First-principles data

| Crystal | Symmetry | Case | Theory | Remark | Result |
|---|---|---|---|---|---|
| 4H-SiC(0001) with one Si–OH bond at every outermost Si atom | - | band of the O-H stretch of hydrogen-bonded OH bonded to Si (the 3rd highest in wavenumber of 3 such; one mode per cell) at the reacting site after the step O-H* + HfCl4 → O-HfCl3* + HCl, cell area 1.0 nm² | PBEsol | an idealized termination; the product may have lower forms | harmonic wavenumber 3180 cm-1 |
| SiO2(101) (α-cristobalite, 4.9 single silanols/nm²) | - | band of the O-H stretch of OH bonded to Hf and Si (one mode per cell) at the reacting site after the step Hf-O-H* + GaMe3 → Hf-O-GaMe2* + CH4 (earlier: HfCl4 binds at O-H and loses Cl as HCl, then H2O replaces the grafted group's Cl with OH, releasing HCl (three times)), cell area 1.6 nm² | r²SCAN+rVV10 | such values missed their lab check in r2SCAN+rVV10; the product may have lower forms | harmonic wavenumber 3647 cm-1; anharmonic wavenumber (Morse estimate) 3453 cm-1; harmonic wavenumber with D in place of H 2655 cm-1 |
| a-Si2N2O with 1.7 NH2, 3.4 OH and 3.4 NH surface sites per nm² | - | band of the Si-N stretch of NH2 bonded to Si (2 modes per cell), cell area 1.2 nm² | rev-vdW-DF2 | such values missed their lab check in r2SCAN+rVV10; one small patch, and a learned potential made the glass | harmonic wavenumber (intensity-weighted mean) 860 cm-1 |
| β-Si3N4(0001) surface terminated with 6.0 NH2 and 6.0 NH per nm² | - | band of the antisymmetric Si-N stretch of N bonded to Hf and two Si (one mode per cell) at the reacting site after the step N-HfCl2(NH2)* + NH3 → N-HfCl(NH2)2* + HCl (earlier: HfCl4 binds at N-H and loses Cl as HCl, then NH3 replaces the grafted group's Cl with NH2, releasing HCl), cell area 1.5 nm² | r²SCAN+rVV10 | such values missed their lab check in r2SCAN+rVV10; the product may have lower forms | harmonic wavenumber 1080 cm-1; harmonic wavenumber with D in place of H 1078 cm-1 |
| 2H-WSe2 | P63/mmc | N on Se's site next to a vacancy of Se, 2H polytype, at the measured lattice, charge +1, C3v symmetry, local vibrational mode: the 2nd highest of 2 | RPBE | - | harmonic wavenumber 463 cm-1 |
| NH2/H-terminated Si(100)-(2×1) (one of each per dimer, all NH2 on the same side of the dimer row) | - | band of the C-H stretch of CH2 bonded to C and N (the lower in wavenumber of 2 such; 3 modes per cell) at the reacting site after the step N-H* + Hf(NEtMe)4 → N-Hf(NEtMe)3* + HNEtMe, cell area 1.2 nm² | r²SCAN+rVV10 | the product may have lower forms | harmonic wavenumber (intensity-weighted mean) 2893 cm-1; anharmonic wavenumber (Morse estimate) 2760 cm-1; harmonic wavenumber with D in place of H 2113 cm-1 |
| hydroxylated α-Al2O3(0001), with 15.3 bridging OH per nm² | - | band of the O-H stretch of weakly hydrogen-bonded OH bonded to two Al (the lower in wavenumber of 2 such; one mode per cell) at the reacting site before the step O-SiMe3* + Al2Me6 → O-Al2Me5* + SiMe4 (earlier: SiMe3(NMe2) binds at O-H and loses NMe2 as HNMe2), 1.4 nm² cell | r²SCAN+rVV10 | such values missed their lab check in r2SCAN+rVV10 | harmonic wavenumber 3853 cm-1; harmonic wavenumber with D in place of H 2803 cm-1 |
| pristine Ru(0001) | - | band of the antisymmetric Mo-Cl stretch of Cl bonded to Mo and Ru (one mode per cell) at the reacting site after the step MoCl4* → MoCl3* + Cl* (earlier: MoCl5 dissociates at its bond to Cl), cell area 1.0 nm² | PBEsol | such values missed their lab check in r2SCAN+rVV10; the product may have lower forms | harmonic wavenumber 315 cm-1 |
| beta-Ga2O3 | C2/m | N on O's site next to S on O's site, charge +3, at a 3-fold site of O, C1 symmetry, local vibrational mode: the only one, shared by the defect's N and S | PBEsol at r²SCAN's lattice | its lab check passed, but had no case like this | harmonic wavenumber (80-site cell, one k-point) 877 cm-1 |
| wurtzite gallium mononitride | No. 186 | silicon replacing gallium complexed with magnesium replacing gallium, charge 0, C1 symmetry, local vibrational mode: the 2nd highest of 9, mainly a stretch of N-Si | r2SCAN | may lie within the host's longitudinal optical band | harmonic wavenumber 774 cm-1; harmonic wavenumber (³⁰Si in place of ²⁸Si at the defect's Si) 771 cm-1; harmonic wavenumber (¹⁵N in place of ¹⁴N at an N 1.78 Å from the defect's Si) 760 cm-1 |
| wurtzite zinc monoxide | No. 186 | interstitial lithium atom complexed with nitrogen replacing oxygen, charge 0, Cs symmetry, local vibrational mode: the highest of 6, shared by the defect's Li and N | r2SCAN | its lab check passed, but had no case like this | harmonic wavenumber 667 cm-1; harmonic wavenumber (¹⁵N in place of ¹⁴N at the defect's N) 654 cm-1; harmonic wavenumber (⁶Li in place of ⁷Li at the defect's Li) 686 cm-1 |
| pristine Cu(110) | - | band of the Mo-O stretch of O bonded to Cu and Mo (one mode per cell) at the reacting site after the step MoO2Cl2 → MoO2Cl* + Cl*, cell area 1.1 nm² | r²SCAN+rVV10 | such values missed their lab check in r2SCAN+rVV10; the product may have lower forms | harmonic wavenumber 860 cm-1 |
| cubic yttrium sesquioxide | No. 206 | zirconium replacing yttrium complexed with aluminum replacing yttrium, charge +2, C1 symmetry, local vibrational mode: the only one found about its light atoms, mainly a stretch of O-Al | HSE06 at r²SCAN's lattice | its lab check passed, but had no case like this; may lie within the host's longitudinal optical band | harmonic wavenumber 624 cm-1 |
| bare Ir(111) | - | band of the skeletal bend at N bonded to two C, Ir and Ti (mixed with the symmetric Ti-N stretch of N bonded to two C, Ir and Ti; rock of CH3 bonded to N; the higher in wavenumber of 2 such; one mode per cell) at the reacting site after the step Ti(NMe2)4 → Ti(NMe2)3* + NMe2*, 1.0 nm² cell | PBEsol | such values missed their lab check in r2SCAN+rVV10; the product may have lower forms | harmonic wavenumber 516 cm-1 |
| a-InGaZnO4 with 6.9 surface OH sites per nm² | - | band of the Zn-O stretch of O bonded to two Ga and two Zn (mixed with the Zn-C stretch of CH2 bonded to C and Zn; one mode per cell) at the reacting site before the step O-H* + O-ZnEt* → (O)2Zn* + C2H6 (earlier: ZnEt2 binds at O-H and loses Et as C2H6), cell area 1.2 nm² | r²SCAN+rVV10 | such values missed their lab check in r2SCAN+rVV10; one small patch, and a learned potential made the glass | harmonic wavenumber 582 cm-1; harmonic wavenumber with D in place of H 575 cm-1 |
| clean Si0.5Ge0.5(001)(2×1) | - | band of the bend of SiH bonded to two Ge and Si (mixed with the twist of SiH2 bonded to C and Si; 3 modes per cell) at the reacting site after the step SiH3CH3(g) → SiH2CH3* + H* (at the two atoms of one dimer (bare Si and bare Si)), cell area 2.5 nm² | r²SCAN+rVV10 | the product may have lower forms | harmonic wavenumber (intensity-weighted mean) 615 cm-1; harmonic wavenumber with D in place of H 460 cm-1 |